DFT results

## AgAu2Cu5 [Cmmm]
PET-MAD-S 1.6 (machine-learned potential) results
bulk modulus K: 131 GPa

## SrCaAuGa [R3m]
GGA-PBEsol results
bulk modulus K: 26 GPa